DFT results

compound	space group	case	functional	remark	result
tetragonal WZnAl₂	I4̄m2	(100) face, film thickness 3.7 Å	LDA	-	DOS within ~0.2 eV of E_F 0.741 states/eV per atom
hexagonal Fe₃In	P6₃/mmc	(101̄0) face, film thickness 9.3 Å	r²SCAN	-	DOS within ~0.2 eV of E_F 0.517 states/eV per atom; spin polarization ratio near the Fermi energy -39.48 %; largest local magnetic moment (spin contribution) 2.835 μ_B
Zr4IrGa	I422	(100) surface, 9.9 Å film	r²SCAN	-	DOS within ~0.2 eV of E_F 1.014 states/eV per atom
trigonal HfZrCN	P3m1	-	r²SCAN+SOC	-	DOS within ~0.2 eV of E_F 0.227 states/eV per atom
hexagonal YbPdPb	P6̄2m	(101̄0) face, film thickness 13.5 Å	GGA-PBEsol	doubtful	DOS within ~0.2 eV of E_F 3.172 states/eV per atom
tetragonal Fe₂Pd₃Au	P4/mmm	(110) face, film thickness 5.8 Å	GGA-PBEsol	doubtful	DOS within ~0.2 eV of E_F 0.804 states/eV per atom; spin polarization ratio near the Fermi energy -52.55 %
cubic Ti₃Cu₂O	P4₁32	(001) face, film thickness 6.6 Å	r²SCAN+rVV10	-	DOS within ~0.2 eV of E_F 0.950 states/eV per atom
Ti2BN	Cmcm	(100) surface, 7.8 Å film	N12	-	DOS within ~0.2 eV of E_F 0.552 states/eV per atom
AgCu2Al	P4mm	(110) surface, 8.7 Å film	r²SCAN+D3(BJ)+SOC	-	DOS within ~0.2 eV of E_F 0.351 states/eV per atom
Pd4Cu5	I4/mmm	(110) surface, 17.0 Å film	r²SCAN+rVV10	-	DOS within ~0.2 eV of E_F 0.491 states/eV per atom
MgYScAl	F-43m	(110) surface, 5.0 Å film	GGA-PBEsol	-	DOS within ~0.2 eV of E_F 1.644 states/eV per atom
trigonal Co₂NiTe₆	P3̄1m	-	r²SCAN+rVV10	doubtful: the k-mesh, or the interpolation on it, may be too coarse	DOS within ~0.2 eV of E_F 0.432 states/eV per atom
Ti2MoFe	P4/mmm	-	optPBE-vdW	-	DOS within ~0.2 eV of E_F 0.790 states/eV per atom; mean Fermi speed 4.460 10⁵ m/s
orthorhombic TiNb₂Si₆	C222	(001) face, film thickness 6.6 Å	r²SCAN	-	DOS within ~0.2 eV of E_F 0.874 states/eV per atom
rhombohedral Sc₄Rh₂AuCu	R3̄m	(101̄0) face, film thickness 5.3 Å	HSE06	-	DOS within ~0.2 eV of E_F 0.612 states/eV per atom
TiRh5	Cmmm	(100) surface, 7.6 Å film	GGA-PBEsol	-	DOS within ~0.2 eV of E_F 1.349 states/eV per atom